Calculations on LaCu3Ni4O12 (Im-3) with r2SCAN+U yield a PDOS(E_F) of lanthanum 5d orbitals per eV per atom of La of 0.014, a PDOS(E_F) of lanthanum 4f orbitals per eV per atom of La of 0.006, a PDOS(E_F) of copper 3d orbitals per eV per atom of Cu of 0.068, a PDOS(E_F) of nickel 3d orbitals per eV per atom of Ni of 0.21 and a PDOS(E_F) of oxygen 2p orbitals per eV per atom of O of 0.19.

With DFT (r2SCAN), we obtain for monoclinic ordered Pt2Sn0.5Ge0.5 (C2/c) a PDOS(E_F) of platinum 5d orbitals per eV per atom of Pt of 0.12, a PDOS(E_F) of tin 5s orbitals per eV per atom of Sn of 0.042, a PDOS(E_F) of tin 5p orbitals per eV per atom of Sn of 0.20, a PDOS(E_F) of germanium 4s orbitals per eV per atom of Ge of 0.029 and a PDOS(E_F) of germanium 4p orbitals per eV per atom of Ge of 0.18.

With DFT (r2SCAN), we obtain for orthorhombic VMnAs (Pnma) a PDOS(E_F) of vanadium 3d orbitals per eV per atom of V of 0.59, a PDOS(E_F) of manganese 3d orbitals per eV per atom of Mn of 0.32, a PDOS(E_F) of arsenic 4s orbitals per eV per atom of As of 0.007 and a PDOS(E_F) of arsenic 4p orbitals per eV per atom of As of 0.044.

With DFT (r2SCAN), we obtain for orthorhombic MgAg7Zn5 (Imm2) a PDOS(E_F) of silver 4d orbitals per eV per atom of Ag of 0.037 and a PDOS(E_F) of zinc 3d orbitals per eV per atom of Zn of 0.006.

With DFT (r2SCAN), we obtain for Ba2RhAu3Sn4 (P-4m2) a PDOS(E_F) of barium 5d orbitals per eV per atom of Ba of 0.58, a PDOS(E_F) of rhodium 4d orbitals per eV per atom of Rh of 0.99, a PDOS(E_F) of gold 5d orbitals per eV per atom of Au of 0.12, a PDOS(E_F) of tin 5s orbitals per eV per atom of Sn of 0.074 and a PDOS(E_F) of tin 5p orbitals per eV per atom of Sn of 0.57.

Calculations on YPd4Sn12 (Im-3) with DFT (r2SCAN) yield a PDOS(E_F) of yttrium 4d orbitals per eV per atom of Y of 0.48, a PDOS(E_F) of palladium 4d orbitals per eV per atom of Pd of 0.088, a PDOS(E_F) of tin 5s orbitals per eV per atom of Sn of 0.057 and a PDOS(E_F) of tin 5p orbitals per eV per atom of Sn of 0.46.

With DFT (r2SCAN), we obtain for monoclinic Ba3Ag2Ga4 (C2/m) a PDOS(E_F) of barium 5d orbitals per eV per atom of Ba of 0.54, a PDOS(E_F) of silver 4d orbitals per eV per atom of Ag of 0.058, a PDOS(E_F) of gallium 4s orbitals per eV per atom of Ga of 0.033 and a PDOS(E_F) of gallium 4p orbitals per eV per atom of Ga of 0.66.

Calculations on tetragonal BaRuGe (P4/nmm) with r2SCAN+rVV10 yield a PDOS(E_F) of barium 5d orbitals per eV per atom of Ba of 0.49, a PDOS(E_F) of ruthenium 4d orbitals per eV per atom of Ru of 0.38, a PDOS(E_F) of germanium 4s orbitals per eV per atom of Ge of 0.011 and a PDOS(E_F) of germanium 4p orbitals per eV per atom of Ge of 0.19.